Q: What does DFT (r2SCAN) give for an O atom (bonded to 1 In, 2 Ga and 1 Zn at 1.88 to 2.23 Å) in low-density a-InGaZnO4 (ρ = 4.75 g/cm³) (pristine, quenched model 4) (remark: such values missed their lab check; a learned potential made the glass)?
A: The ¹⁷O NMR quadrupolar coupling parameter C_Q is 3.94 MHz and the EFG tensor asymmetry is 0.56.